Computed values

We ran r2SCAN meta-GGA on the rhombohedral BiSn4 (11-26) surface (space group R-3m, No. 166) and found that its E_vac − EF is 4.28 eV. We ran r2SCAN meta-GGA on the A15 GeTa3 (111) surface and found that its E_vac − EF is 3.97 eV. When the tetragonal Pt4TaTiZn2 (113) surface (space group P4/mmm, No. 123) is calculated with r2SCAN meta-GGA, the E_vac − EF is 4.54 eV. We ran r2SCAN+rVV10 on the rhombohedral BiSe2Sn (10-14) surface (space group R-3m, No. 166) and found that its E_vac − EF is 3.88 eV. When the rhombohedral AlB4Mg2O (0001) surface (space group R-3m, No. 166) is calculated with r2SCAN meta-GGA, the E_vac − EF is 4.05 eV. When the (101) surface of Ir2InP (space group Pmmn) is calculated with r2SCAN meta-GGA, the E_vac − EF is 4.67 eV. When the cubic HgZn3 (100) surface (space group Pm-3m, No. 221) is calculated with r2SCAN meta-GGA, the E_vac − EF is 4.04 eV. When the cubic IrNiSi (110) surface (space group F-43m, No. 216) (no spin) is calculated with r2SCAN meta-GGA, the E_vac − EF is 5.05 eV. When the monoclinic Ti2Zr (310) surface (space group C2/m, No. 12) is calculated with r2SCAN meta-GGA, the E_vac − EF is 3.92 eV. We ran r2SCAN+rVV10 on the (103) surface of ThSn2N (space group P4/nmm) and found that its E_vac − EF is 3.48 eV. We ran DFT (PBEsol) on the rhombohedral C2HfSc (10-14) surface (space group R-3m, No. 166) and found that its E_vac − EF is 4.35 eV. We ran r2SCAN+rVV10 on the triclinic HgIn6Te4 (11-1) surface (space group P-1, No. 2) and found that its E_vac − EF is 4.51 eV. We ran r2SCAN meta-GGA on the (10-10) surface of Zr2O (space group P-31m) and found that its E_vac − EF is 3.17 eV. We ran r2SCAN meta-GGA on the hexagonal PdTl (20-21) surface (space group P63/mmc, No. 194) and found that its E_vac − EF is 3.93 eV. When the tetragonal Co4Fe3Mn2 (001) surface (space group I4/mmm, No. 139) is calculated with r2SCAN meta-GGA, the E_vac − EF is 3.65 eV. We ran r2SCAN meta-GGA on the cubic Mo3Ta (331) surface (space group Fm-3m, No. 225) and found that its E_vac − EF is 4.27 eV. When the rhombohedral CO3Sc4 (01-18) surface (space group R-3m, No. 166) is calculated with r2SCAN meta-GGA, the E_vac − EF is 2.42 eV. We ran r2SCAN meta-GGA on the tetragonal Cu3S4Sc (102) surface (space group I-42m, No. 121) and found that its E_vac − EF is 6.09 eV. We ran r2SCAN+rVV10 on the hexagonal Be3Pd2Zr (21-32) surface (space group P6/mmm, No. 191) and found that its E_vac − EF is 4.18 eV. We ran r2SCAN meta-GGA on the (0001) surface of MnCo3 (space group P63/mmc) and found that its E_vac − EF is 4.48 eV. When the rhombohedral Mo3V2 (0001) surface (space group R-3m, No. 166) is calculated with r2SCAN meta-GGA, the E_vac − EF is 3.91 eV. We ran DFT (PBEsol) on the tetragonal GaOs4Si3 (104) surface (space group P4/mmm, No. 123) and found that its E_vac − EF is 5.13 eV. We ran r2SCAN+rVV10 on the hexagonal Bi3Nd5 (10-12) surface (space group P63/mcm, No. 193) and found that its E_vac − EF is 3.22 eV. We ran r2SCAN+rVV10 on the hexagonal Al2HfTe4 (0001) surface (space group P63/mmc, No. 194) and found that its E_vac − EF is 3.10 eV. We ran r2SCAN meta-GGA on the monoclinic Ga6Rh (010) surface (space group C2/c, No. 15) and found that its E_vac − EF is 4.54 eV. When the triclinic N12Sc7Ti4 (1-10) surface (space group P-1, No. 2) is calculated with r2SCAN meta-GGA, the E_vac − EF is 3.49 eV. When the orthorhombic HfSnTaW (010) surface (space group Cmcm, No. 63) is calculated with DFT (PBEsol), the E_vac − EF is 3.86 eV. When the (100) surface of Ba2CdTaO6 (space group Fm-3m) is calculated with r2SCAN+rVV10, the E_vac − EF is 4.34 eV. We ran DFT-LDA on the (0001) surface of NbC8 (space group P6/mmm) and found that its E_vac − EF is 3.11 eV. When the rhombohedral La2Sb3Sc2Te (01-18) surface (space group R-3m, No. 166) is calculated with r2SCAN meta-GGA, the E_vac − EF is 3.41 eV. When the trigonal Al2Ga3KP6Sn (11-20) surface (space group P3m1, No. 156) is calculated with r2SCAN meta-GGA, the E_vac − EF is 4.57 eV. When the L12 CoNi3 (110) surface (space group Pm-3m, No. 221) is calculated with r2SCAN meta-GGA, the E_vac − EF is 4.55 eV.